antipolar Pbca-Hf0.5Zr0.5O2 with 6.25% of the host cations replaced by cerium (epitaxially strained to the (111) plane of the polar phase at +3% biaxial strain, in its own lowest-energy orientation, single Hf15Zr15Ce2O64 SQS) was studied in DFT (LDA) (remark: not checked against measurements), where its shortest edge length of the pseudo-cubic unit cell equals 5.077 angstrom, its intermediate pseudocubic lattice parameter equals 5.094 angstrom and its longest pseudocubic lattice parameter equals 5.267 angstrom.